{"compound": "InAlPAs", "space_group": "Pmm2", "method": "LDA", "calculated E_g^dir [eV]": 0.910}
{"compound": "MgSiAs2", "space_group": "R-3m, rhombohedral", "system": "(0001) plane strained biaxially by +1%", "method": "PBE", "volume per atom [Å^3/atom]": 19.5}
{"compound": "Sn7Cu3Ni4", "space_group": "P3m1, trigonal", "system": "in the unit cell of Ni4Cu3In7", "method": "PBEsol", "mean nearest-neighbour distance [Å]": 2.660, "average first-shell bond length around the Sn site [Å]": 3.191}
{"compound": "In2CdGeO6", "space_group": "P-6m2, hexagonal", "system": "at 5 GPa", "method": "PBE", "volume change [%]": -4.431}